DFT results

Compound, Theory, Remark, Result
surface reaction RuCl2(CO)3(ads) + AlCl2(ads) → RuCl(CO)3(ads) + AlCl3(ads) on Al-terminated RuAl(100), harmonic transition-state theory on rev-vdW-DF2, "this method missed its lab check on barriers; no saddle, as the path falls straight to the products", "log10 of the forward rate coefficient in s⁻¹ per surface site at 200 °C, for unit coverages of the reactants 11.9; log10 of the forward rate coefficient in s⁻¹ per surface site at 300 °C, for unit coverages of the reactants 12.0; log10 of the forward rate coefficient in s⁻¹ per surface site at 400 °C, for unit coverages of the reactants 12.0; log10 of the site-normalized backward rate constant in s⁻¹ at unit coverages, 300 °C 2.2"
scission of surface-bound Si(CH3)3 into surface-bound Si(CH3)2 and CH3 on Mo(110), harmonic transition-state theory on RPBE//rev-vdW-DF2, -, "log10(k_1/s⁻¹), forward step, T = 200 °C 6.7; log10(k_1/s⁻¹), forward step, T = 300 °C 7.7; log10(k_1/s⁻¹), forward step, T = 400 °C 8.5; log10 of the site-normalized backward rate constant in s⁻¹ at unit coverages, 300 °C 4.1"